Calculated properties

Calculations on a neutral Al monovacancy (site 2 of 4) in tetragonal Al9Ag2Ti (P4/mmm) (relative to the pure elements, supercell of 48 atoms) with PBEsol yield a formation energy of 0.48 eV.
Calculations on a neutral Si monovacancy in monoclinic lutetium pyrosilicate (Lu2Si2O7) (P21/c) (relative to the pure elements, supercell of 44 atoms) with HSE06 yield a formation energy of 15.80 eV.
With r2SCAN, we obtain for a neutral C-on-N antisite in hexagonal MoNbCN (P-6m2) (relative to the pure elements, supercell of 32 atoms) a formation energy of 1.53 eV.
With PET-OMat-S (machine-learned potential), we obtain for a neutral Sr monovacancy in tetragonal strontium orthogermanate (Sr2GeO4) (I4/mmm) (relative to the pure elements, supercell of 35 atoms) a formation energy of 7.79 eV.
With r2SCAN, we obtain for a neutral Pd monovacancy (site 5 of 5) in tetragonal Pd14NbSc (P4/mmm) (relative to the pure elements, supercell of 32 atoms) a formation energy of 1.57 eV.
With PBEsol, we obtain for a neutral N monovacancy (next to 6 Zr) in trigonal Zr3HfN2 (P-3m1) (relative to the pure elements, supercell of 36 atoms) a formation energy of 4.07 eV.
With r2SCAN, we obtain for neutral H at an interstitial site in cubic manganese(III) oxide (in the oxygen-rich limit, using a cell of 40 atoms) a formation energy of 1.97 eV.
Calculations on a neutral Ni vacancy (12-fold site) in Ni7Cu2 (P-62m) (27-atom cell, Cu-rich) with PBEsol yield a formation energy of 1.40 eV.
With r2SCAN, we obtain for a neutral Ti-on-Hf antisite in HfTiN (C2/m) (36-atom cell, from the pure elements) a formation energy of 0.01 eV.
Calculations on a neutral Cu monovacancy (site 4 of 5) in orthorhombic Cu10ZrSr (Pmmm) (relative to the pure elements, supercell of 24 atoms) with PBEsol yield a formation energy of 0.92 eV.
Calculations on a neutral La monovacancy (site 1 of 3) in hexagonal Ir3La7 (P63mc) (in the iridium-rich limit, using a cell of 40 atoms) with PET-OMAD-S (machine-learned potential) yield a formation energy of 1.10 eV.
With r2SCAN, we obtain for a neutral Te monovacancy (site 1 of 5) in monoclinic Zn6SeTe5 (Pm) (relative to the pure elements, supercell of 24 atoms) a formation energy of 3.66 eV.
With r2SCAN, we obtain for a neutral O monovacancy (next to 2 Ti) in trigonal SnTi2Ba3O9 (P-3m1) (relative to the pure elements, supercell of 30 atoms) a formation energy of 6.20 eV.
With HSE06, we obtain for a neutral As-on-Sb antisite (next to 4 Ga) in Ga3AlAs2Sb2 (Pm) (32-atom cell, from the pure elements) (remark: doubtful: it includes the strain energy of another functional's geometry) a formation energy of -0.53 eV.
With PBEsol, we obtain for a neutral Sb monovacancy (site 1 of 3) in monoclinic Al2In2PSb3 (Pm) (relative to the pure elements, supercell of 32 atoms) (remark: doubtful) a formation energy of 1.22 eV.
Calculations on a neutral P-on-Ga antisite in orthorhombic GaInB2P4 (Amm2) (relative to the pure elements, supercell of 32 atoms) with r²SCAN+SOC (remark: doubtful: it includes the strain energy of another functional's geometry) yield a formation energy of 2.58 eV.